When RbClF<sub>4</sub> in I4/mcm, No. 140 is calculated with DFT-HSE06, the calculated direct gap E<sub>g</sub>^dir is 5.62 eV and the calculated band gap with SOC is 5.53 eV. When LiRhC<sub>2</sub>O<sub>6</sub> in R-3, No. 148 is calculated with DFT-r2SCAN, the calculated direct gap E<sub>g</sub>^dir is 2.45 eV. When RuAlPbO<sub>6</sub> in P-31c, No. 163 is calculated with DFT-HSE06, the calculated direct gap E<sub>g</sub>^dir is 1.91 eV. We ran DFT-HSE06 on Sn<sub>2</sub>KCl<sub>5</sub> in I4/mcm, No. 140 and found that its calculated direct gap E<sub>g</sub>^dir is 3.84 eV, its calculated band gap with SOC is 3.68 eV and its calculated E<sub>g</sub>^dir (with SOC) is 3.77 eV.